Calculated properties

[DFT-r2SCAN] CuAgCr₂Ti₂S₈ [Imm2], uniaxial strain ε = +2% along [100]: longest Ag bond length in the first coordination shell = 2.426 Å, average transverse strain = -0.610 %
[DFT-PBEsol] beta-silver aluminum oxide, -1.2% (010) biaxial strain: longest Ag bond length in the first coordination shell = 2.466 Å, perpendicular strain ε_⊥ along the (010) normal = 1.376 %
[DFT-PBEsol] Ag2S [Cmcm], -3% uniaxial strain along [100]: longest Ag bond length in the first coordination shell = 2.597 Å, average transverse strain = 3.106 %
[DFT-PBEsol] In₃Ag₅O₄ [Cm], external pressure of 5 GPa: longest Ag bond length in the first coordination shell = 2.124 Å, ΔV/V = -7.691 %
[DFT-PBEsol] Ni₃Ag₃GaBi [Pmm2], external pressure of 2.5 GPa: longest Ag bond length in the first coordination shell = 2.968 Å, ΔV/V = -2.552 %
[DFT-PBEsol] Ag₅PS₄Cl₂ [Amm2], uniaxial strain ε = +2% along [001]: longest Ag bond length in the first coordination shell = 2.598 Å, average transverse strain = -0.726 %
[DFT-PBE] Zr2CoAg [Amm2], -0.5% biaxial strain in the (010) plane: longest Ag bond length in the first coordination shell = 3.349 Å, perpendicular strain ε_⊥ along the (010) normal = 0.685 %
[DFT-PBEsol] Ag₆Cu₆Sn₃Sb [Pmm2], -1.5% (001) biaxial strain: longest Ag bond length in the first coordination shell = 3.172 Å, perpendicular strain ε_⊥ along the (001) normal = 2.636 %
[r2SCAN+D3(BJ)] AgNS₂ [Imm2], external pressure of 4 GPa: longest Ag bond length in the first coordination shell = 2.119 Å, ΔV/V = -9.898 %
[DFT-PBE] BaAg₂SnSe₄ [I222], uniaxial strain ε = -1.5% along [001]: longest Ag bond length in the first coordination shell = 2.566 Å, average transverse strain = 0.454 %
[DFT-PBEsol] PtNiAgCu₅ [Pmm2]: longest Ag bond length in the first coordination shell = 2.743 Å
[DFT-PBEsol] Pt₂AgCu₅ [Cmmm], -1.5% (010) biaxial strain: longest Ag bond length in the first coordination shell = 2.747 Å, perpendicular strain ε_⊥ along the (010) normal = 2.188 %
[DFT-r2SCAN] CaAg [Cmcm], -0.5% (001) biaxial strain: longest Ag bond length in the first coordination shell = 3.208 Å, perpendicular strain ε_⊥ along the (001) normal = 0.460 %
[DFT-PBE] elemental silver (Ag) [C2/m], -2.4% (001) biaxial strain: longest Ag bond length in the first coordination shell = 2.954 Å, perpendicular strain ε_⊥ along the (001) normal = 3.276 %
[DFT-PBE] Ag₅CuSn₂ [Pm], uniaxial strain ε = -1.2% along [001]: longest Ag bond length in the first coordination shell = 3.091 Å, average transverse strain = 0.435 %
[DFT-PBE] AgAu₃Cu₂Sn₂ [Pm], +1.5% (001) biaxial strain: longest Ag bond length in the first coordination shell = 3.057 Å, perpendicular strain ε_⊥ along the (001) normal = -2.376 %
[DFT-PBEsol] Ag9InSnBi [Amm2]: longest Ag bond length in the first coordination shell = 3.113 Å
[DFT-PBE] Ag₂Ni₃Sn₂ [C2/m], uniaxial strain ε = +1.5% along [010]: longest Ag bond length in the first coordination shell = 2.876 Å, average transverse strain = -0.527 %
[DFT-PBEsol] AgIn₂Sn₂ [Fmm2], external pressure of 2 GPa: longest Ag bond length in the first coordination shell = 3.521 Å, ΔV/V = -3.239 %
[DFT-PBE] AuAg₉In₂ [Cmmm]: longest Ag bond length in the first coordination shell = 3.044 Å
[DFT-PBEsol] PdAg₂ZnAl₄ [Amm2], -1.6% (010) biaxial strain: longest Ag bond length in the first coordination shell = 3.049 Å, perpendicular strain ε_⊥ along the (010) normal = 3.139 %
[DFT-PBE] AgBiO₂ [Pmc2₁], -2% (001) biaxial strain: longest Ag bond length in the first coordination shell = 2.553 Å
[DFT-PBEsol] AgPd₂AuIn₂ [P3m1] (remark: doubtful): longest Ag bond length in the first coordination shell = 3.362 Å
[DFT-PBE] Ag₃Cu₃Sn₂ [Pm], uniaxial strain ε = +1% along [100]: longest Ag bond length in the first coordination shell = 3.295 Å, average transverse strain = -0.418 %
[DFT-r2SCAN] silver orthovanadate (Ag₃VO₄) [P-1], +2% (001) biaxial strain: longest Ag bond length in the first coordination shell = 2.439 Å, perpendicular strain ε_⊥ along the (001) normal = -2.071 %
[DFT-PBEsol] Pt₅AgCu₃Al₃ [P2/m], -2% (100) biaxial strain: longest Ag bond length in the first coordination shell = 2.828 Å, perpendicular strain ε_⊥ along the (100) normal = 1.976 %
[DFT-PBE] Ag₁₁CuSn₄ [Pm], -1% (001) biaxial strain: longest Ag bond length in the first coordination shell = 3.176 Å, perpendicular strain ε_⊥ along the (001) normal = 1.256 %
[DFT-r2SCAN] Ag3In3Bi2 [Pm], -2% biaxial strain in the (001) plane: longest Ag bond length in the first coordination shell = 3.610 Å, perpendicular strain ε_⊥ along the (001) normal = 3.514 %
[DFT-r2SCAN] Ag₃In₃Sn₂ [Pmm2], external pressure of 4 GPa: longest Ag bond length in the first coordination shell = 3.279 Å, ΔV/V = -6.210 %
[DFT-PBEsol] Ag₂PbSnS₄ [C2/m], uniaxial strain ε = -0.8% along [100]: longest Ag bond length in the first coordination shell = 2.732 Å, average transverse strain = 0.278 %
[DFT-PBE] LiAgGeO₃ [Pmm2], uniaxial strain ε = -0.5% along [001]: longest Ag bond length in the first coordination shell = 2.507 Å, average transverse strain = 0.092 %
[DFT-PBEsol] Na₃AgH₄O₄ [Cm], uniaxial strain ε = -0.75% along [010]: longest Ag bond length in the first coordination shell = 2.615 Å